First-principles data

## monoclinic HfO$_{2}$, substitutional Ba impurity at the Hf site neighboring an interstitial F atom ($\mathrm{Ba_{Hf}}$–$\mathrm{F_{i}}$), charge 0, spin 1/2, about C1 symmetry, nucleus: Hf with 7 O at 2.05 to 2.19 Å, 2.08 Å from the atom with the most spin
PBEsol on HSE06 geometries results
remark: a lower, rearranged state exists
net spin on the atom (in its Voronoi cell): -0.012 electrons